Fe3Co in P4/mmm
functional: r2SCAN+DMFT at 600 K with a fixed double counting, paramagnetic, with an assumed rate for phonons
DMFT-calculated specific electrical resistance at 600 K: 69 uOhm cm
DMFT Seebeck coefficient at 600 K: -0.5 uV/K

Zr (110) surface in Fm-3m, cubic
functional: DFT-r2SCAN
specific surface energy: 1.74 J m⁻²
experiment: Zr (α (hcp), P63/mmc): mean surface energy 1.9 J/m²

HgBe2Te3 in Cc, monoclinic
functional: DFT-HSE06
V/N: 25.9 A^3/atom

As2OS2 in P-1, triclinic
functional: r2SCAN+D4
magnetic moment per atom: 0.00 μB per atom

Ti3N2 in Immm, orthorhombic
functional: r2SCAN+DMFT at 600 K with no U on the anions, paramagnetic, from the conductivity under 0.5 eV
DMFT plasma frequency from the optical conductivity below 0.5 eV: 4.24 eV

RuGa2 in Fddd, orthorhombic
functional: r2SCAN+rVV10
LTC in the direction of easiest heat flow at room temperature from the phonon Boltzmann equation at the r2SCAN level: 11.33 W/(m·K)

MnNi2In4 in P4/mmm, tetragonal
functional: r2SCAN+DMFT at 600 K with a fixed double counting
relative resistivity variation (assumed scattering rate 1/τ → 0.1/τ): 14 %
DMFT power factor in the paramagnetic state at 600 K: 0.1 μW/(cm K²)
electronic contribution to the thermal conductivity of the paramagnetic phase at 600 K (DMFT): 13.7 W/(m·K)

Ba2YGaTe5 in Cmc2_1, orthorhombic
functional: HSE06 with spin-orbit coupling
CBM k-linear spin-splitting strength (HSE06+SOC): 0.69 eV Å
overall proportion of CBM spin polarization along one axis from HSE06: 93 %
HSE06+SOC band gap indirectness (E_dir − E_g): 0.00 eV
HSE06-calculated overall uniaxial share of spin polarisation at the valence band edge: 51 %
valley splitting at the valence band maximum (HSE06): 0.000 meV
HSE06 Rashba fraction of the CBM spin texture: 75 %

Zr2Ta2C3 in C2/m, monoclinic
functional: DFT-r2SCAN
enthalpy of formation: -0.86 eV atom⁻¹

TlLa4Se3 in I4/mmm
functional: Eliashberg theory (on r2SCAN's linear response, with PBEsol's spin-orbit correction)
r2SCAN electronic specific heat coefficient γ, including any spin-orbit correction: 9.87 mJ/(mol K²)
superconducting transition temperature from anisotropic Eliashberg theory in r2SCAN, including any correction for spin-orbit coupling: 0.0 K
r2SCAN electron-phonon coupling constant λ including any spin-orbit correction: 0.25
r2SCAN superconducting transition temperature from isotropic Eliashberg theory including any spin-orbit correction: 0.0 K
twice the first moment of the Eliashberg function α²F(ω): 46.9 meV²
r2SCAN logarithmically averaged phonon energy ħω_log, with the spin-orbit coupling correction if any: 12.4 meV

Ta2Mo in I4/mmm, tetragonal
functional: r2SCAN+rVV10
shear modulus G: 61 GPa
Young's modulus (Y): 168 GPa

CsTe4Se2 in P1
functional: strained cells' levels (r2SCAN, without spin-orbit coupling)
DP constant for holes: 0.6 eV

La4Mg3Co2 in P2/m, monoclinic
functional: r2SCAN, from the optical spectrum
ħω_p (Drude): 2.05 eV

TiW5 in Cmmm, (100) surface
functional: DFT-r2SCAN
vacuum work function: 4.85 eV

Co3Ni in Pm-3m, cubic
functional: DFT-r2SCAN
bulk elastic modulus: 213 GPa

Zn2SiS4 (101) surface in I-42m, tetragonal
functional: DFT-r2SCAN
valence band maximum below the vacuum level: 6.54 eV

Li6Au in Cmcm, orthorhombic
functional: DFT-r2SCAN
magnetic moment per atom: 0.00 μB per atom

corundum-type Ti2O3 in R-3c, rhombohedral
functional: DFT-r2SCAN
volumetric mass density: 4.63 g/cm3
formation energy with respect to competing phases: -21 meV/atom
atomization energy per atom: 6.74 eV atom⁻¹
N(E_F): 0.21 per eV per atom
experiment: density 4.56 g/cm³, cohesive energy 6.7 eV per atom (heat of atomization of crystalline solid)

zinc-blende BP in F-43m, (111) surface
functional: r2SCAN+rVV10
remark: may be polar
specific surface energy: 2.94 J m⁻²

AgCuCdSiTe4 in I-4, (001) surface
functional: r2SCAN+rVV10
specific surface energy: 0.53 J m⁻²

dolomite-type BaSn(BO3)2 (01-12) surface
functional: DFT-r2SCAN
specific surface energy: 0.84 J m⁻²

As2Se5 in Fdd2, orthorhombic
functional: DFT-r2SCAN
bulk elastic modulus: 8 GPa

AgSbTeO6 in P-31c, trigonal
functional: strained cells' levels (r2SCAN, without spin-orbit coupling)
CBM deformation potential E_def: 5.5 eV

KYBeF6 in P21/m
functional: DFT-r2SCAN
r2SCAN-calculated ε_inf: 2.12

C14 ScFe2 in P63/mmc
functional: r2SCAN, from the optical spectrum
ħω_p (Drude): 2.87 eV

NaTa3O8 in P2_1/c, monoclinic, temperature: 300
functional: DFT-HSE06
HSE06 BTE lattice thermal conductivity κ_L in the best-conducting direction at room temperature: 4.67 W/(m·K)
HSE06-BTE average κ_lat at room temperature with no isotope scattering: 3.38 W/(m·K)
4ph share of the total scattering rate of heat-carrying phonons at room temperature (HSE06 phonon BTE): 4.6 %
HSE06 BTE mean free path Λ_50 at 50% thermal conductivity accumulation at room temperature: 31.9 nm
lattice thermal conductivity along the a axis at room temperature from the Boltzmann transport equation with HSE06: 2.94 W/(m·K)
lattice contribution to the thermal conductivity along b at room temperature (Boltzmann transport, HSE06 hybrid functional): 4.67 W/(m·K)

Na2PdSe2 in Cmc2_1, orthorhombic
functional: DFT-r2SCAN
volumetric mass density: 4.58 g/cm3
formation energy with respect to competing phases: -38 meV/atom
atomization energy per atom: 3.21 eV atom⁻¹

ZnAl2GeN4 in Pmn2_1, orthorhombic
functional: DFT-r2SCAN
enthalpy of formation: -0.99 eV atom⁻¹

CuInSnSe4 in Imma, orthorhombic
functional: DFT-HSE06
calculated E_g: 0.49 eV
experiment: CuInSnSe4 (tetragonal): band gap 0.71 eV

Sr2As2O7 in C2/m
functional: DFT-r2SCAN
magnetic moment per atom: 0.00 μB per atom

InSi3C3N (013) surface in Pm, monoclinic
functional: DFT-r2SCAN
remark: may be polar
specific surface energy: 2.20 J m⁻²

tetradymite-type Sb2Te2Se
functional: an independent-particle absorption spectrum (r2SCAN, shifted to G0W0's gap)
remark: 0.37 eV above the gap
photon energy at α = 1 × 10⁴ cm⁻¹: 0.75 eV